First-principles data

Calculations on ordered KSe0.75S0.25 (P3m1) with PBEsol yield a formation energy per atom of -0.92 eV per atom. Calculations on LiAuPbTe2 (P2/c) with HSE06 yield a calculated energy gap of 1.28 eV. With DD-RSH-CAM, we obtain for ordered Sc0.5In0.5N (R3m) a calculated minimum direct band gap of 2.386 eV. Calculations on Mg2Sc2Cu (I4/mmm) (-1.5% uniaxial strain parallel to [100]) with r2SCAN yield a crystal density of 3.259 g/cm3, an average nearest-neighbor distance of 2.905 Å, a minimum first-shell coordination distance d_min of Mg of 3.091 Å and a longest center-to-vertex distance in the Mg coordination polyhedron of 3.272 Å.